Within DFT-r2SCAN, a (100) slab of HfO2 (≈8 Å thick, O → S substitution at the outermost O sites) is found to have an ionisation energy of 6.90 eV.
The (11-20) surface of trigonal LaYO3 (P-3m1) (5.7 Å thick film) was studied in DFT-PBE, where its ionisation energy equals 3.56 eV.
The (100) surface of tetragonal ordered Sr0.5Ca0.5TiO3 (I-42m) (8.1 Å thick film) was studied in DFT-PBE, where its ionisation energy equals 6.26 eV.
When AlAs (F-43m) is measured, the ionisation energy is 6 eV. Within PBEsol+D3(BJ), the (11-20) surface of wurtzite AlAs (P6_3mc) (10.0 Å thick film) is found to have an ionisation energy of 5.36 eV.
A (110) film of BeSnP2 (about 10 Å thick (on the ordered crystal's own axes), with As for the outermost P) was studied in DFT (LDA), where its ionisation energy equals 4.99 eV.
Within rev-vdW-DF2, a free-standing 2D crystal of trigonal WSSe (P-3m1) (3 layers thick) (remark: doubtful) is found to have an ionisation energy of 5.47 eV.
Within HSE06@PBE, a free-standing 2D crystal of triclinic SnSeS (P1) (2 layers thick) (remark: doubtful) is found to have an ionisation energy of 6.84 eV.
Within DFT-PBE, the (100) surface of tetragonal ordered ZnSe0.2Te0.8 (I-4) (9.5 Å thick film) is found to have an ionisation energy of 5.17 eV.
A sheet of CaH2O2 (P-3m1) (4 layers) was studied in PBE+D3(BJ), where its ionisation energy equals 4.80 eV.
Within DFT-PBE, the (111) surface of cubic diamond (C) (H-terminated 4.1 Å slab) is found to have an ionisation energy of 4.09 eV.
The (010) surface of monoclinic ordered Sn0.5Ge0.5O2 (P2_1/c) (7.0 Å thick film) was studied in revPBE, where its ionisation energy equals 7.70 eV.
Within BLYP, the (11-20) surface of rhombohedral PbCdSSe (R3m) (8.5 Å thick film) is found to have an ionisation energy of 5.02 eV.